At the DFT-HSE06 level, a neutral selenium monovacancy (5-fold site) in La3Y3ScSe8 in R-3m (relative to the pure elements, supercell of 30 atoms) (remark: doubtful: it includes the strain energy of another functional's geometry) shows an E_form of 4.58 eV.
At the r2SCAN+D3(BJ) level, a sheet of GaSF in P3m1 (4 layers) shows a cleavage energy Ecl of 1.11 J/m2.